Simulation summary

abstraction reaction In(CH₃)₃ + H → In(CH₂)(CH₃)₂ + H₂ in the gas phase by r2SCAN-D4//ωB97X-D3(BJ) (remark: the same calculation in ωB97M-V missed its lab check on activation energies) => activation enthalpy at 298 K relative to the separated reactants on the doublet surface 3.8 kJ mol⁻¹
borosilicate glass (BSG) with 4 B atoms per 15 Si atoms (Si₃₀B₈O₇₂ cell), one H2 molecule, at the minimum-energy site of one simulation cell, centre 3.07 Å from the closest atom of the guest-free glass, closest contact H···O = 2.75 Å by r2SCAN+rVV10 (remark: not checked against measurements; the glass is a bond-switching model) => E(host + dissolved gas) − E(host) − E(free gas) -0.12 eV, E_sol(with ZPE) − E_sol(without ZPE) 0.05 eV
S-site Re in free-standing 2H-MoS2 single layer by HSE06 (remark: the spin is unsure; such sites, shapes and spins missed their lab check) => N_↑ − N_↓ (q = -1) 4 Bohr magnetons
process e⁻ + BH₂(PH₃) → BH₂⁻ + PH₃ (DEA, gas phase) by ωB97M-V//ωB97X-D3(BJ) (remark: not checked against measurements; a ground state's spin is unsure) => thermodynamic threshold energy at 0 K 1.22 eV
TiN(111), with a full layer of NH in the places of the next N, Hf atom (in Cl3Hf; bonded to 3 Cl, and to 3 N of the surface) of the adsorbed product of the step N-H* + HfCl4 → N-HfCl3* + HCl, coverage 1.08 per nm² by r2SCAN on r2SCAN+rVV10 geometries (remark: an idealized termination; the product may have lower forms) => ground-state Bader charge of Hf 2.41 e, Bader charge of Hf with the core hole (hole charge included) 2.32 e, core-hole-induced increase in the adsorbate's Bader electron count (overestimates CT) 0.89
CHNH₂* dissociation to NH₂* + CH* on Al₃Ti(110)-Al by rev-vdW-DF2 (remark: not checked against measurements) => reaction energy with each species adsorbed separately -1.24 eV
cubic ZrPt₃, at the r2SCAN equilibrium geometry by LAK => average Fermi velocity 7.14 ×10⁵ m/s
monoclinic HfO₂ (space group P2₁/c, No. 14), Hf vacancy, charge +1, spin 1/2, about C1 symmetry, nucleus: O with 3 Hf at 2.04 to 2.10 Å, 2.82 Å from the atom with the most spin by HSE06 (remark: a lower, rearranged state exists; the state is in doubt) => isotropic ¹⁷O hyperfine constant A_iso -4.30 MHz, ¹⁷O dipolar hyperfine coupling T (A∥ = a_iso + 2T) -2.39 MHz, ∫(ρ↑ − ρ↓) dV over the atom's Voronoi cell 0.011 electrons, PAW-sphere s spin population of the atom 0.001 electrons, PAW-sphere p spin population of the atom 0.010 electrons
Mg + Lu system (two neutral atoms in free space), screened-to-unscreened ratio of the internuclear potential, for the lowest state found by scalar-relativistic r2SCAN (remark: not checked against measurements) => screening function φ(0.6 Å) 0.0329, screening function φ(0.7 Å) 0.0222, screening function φ(0.8 Å) 0.0156, screening function φ(0.9 Å) 0.0114, screening function φ(1 Å) 0.00853, screening function φ(1.1 Å) 0.00636
amorphous oxide with a metal composition of In:Ga:Zn = 2:1:2, O atom (neighbours Ga at 1.79 Å (which has 4 O), Ga at 1.88 Å (3 O), Zn at 2.03 Å (6 O); 2.68 Å from the defect) at an O vacancy (charge 0; the missing O was bonded to 1 In and 2 Ga; nearest metals Ga at 1.2 Å, In at 1.9 Å, Ga at 2.1 Å, Ga at 3.3 Å and Zn at 3.4 Å) by HSE06 on r2SCAN geometries (remark: such values missed their lab check; a learned potential made the glass; it may ionize in a larger cell) => oxygen-17 quadrupolar coupling C_Q 4.83 MHz, asymmetry parameter η of the electric field gradient tensor 0.74
single Hf atom on freestanding pristine monolayer 1H-MoSe₂ by r2SCAN+rVV10 (remark: not checked against measurements; the top is a crossing of two electronic states; a lower path may be missing; a trap on the path costs more to leave; the highest hop lies on one face, not in the crossing; assumes that the spin changes freely) => energy barrier for passing through the monolayer from the landing site 0.31 eV
Cl_O substitution in the W(110)/amorphous SiO₂/W(110) sandwich containing 1.8 extra O per nm², 2.2 Å from the outermost electrode layer at interface 1, site with 1 Si + 2 W nearest neighbours, areal density 8.8×10¹³ cm⁻² by HSE06 (remark: one site in one model; the defect moves or rebonds away from this site; not checked against measurements) => defect formation energy, E_F set by the metal electrode, μ from the total energies of the Cl₂ and O₂ molecules 1.54 eV
the reaction SiHCl3* → SiCl3* + H* on Mo(110) by harmonic transition-state theory on RPBE//rev-vdW-DF2 (remark: it probably has a faster way to split; the saddle is mainly another motion than the bond's breaking; the reactant is unbound in this method, so this means little) => lg(k_fwd/s⁻¹) at 200 °C 13.0, lg(k_fwd/s⁻¹) at 300 °C 13.1, lg(k_fwd/s⁻¹) at 400 °C 13.1
gas-phase ion-pair formation e⁻ + SH(NMe2) → S(NMe2)⁺ + H⁻ + e⁻ by B2GP-PLYP-D3(BJ)//ωB97X-D3(BJ) (remark: not checked against measurements) => thermodynamic threshold energy at 0 K 9.99 eV
P + Rh system (two neutral atoms in free space), vs. E_cm, classical scattering on the repulsive part of V(r), lowest state found by scalar-relativistic Hartree-Fock (remark: not checked against measurements) => momentum-transfer cross section at 100 eV 3.64 Å², momentum-transfer cross section at 300 eV 2.30 Å², momentum-transfer cross section at 1000 eV 1.18 Å², momentum-transfer cross section at 3000 eV 0.568 Å²
gaseous TiEtCl2⁻, triplet, rearranged, anion of: dichloro(ethyl)titanium by ωB97X-D3(BJ) => Hirshfeld charge on Ti 0.18 e, lowest Cl Hirshfeld atomic charge -0.42 e, most positive stockholder (Hirshfeld) charge of any Cl atom -0.39 e, net Hirshfeld spin population at the Ti site 1.87, lowest Hirshfeld spin population among the chlorine atoms 0.03, highest chlorine atomic spin population (Hirshfeld) 0.05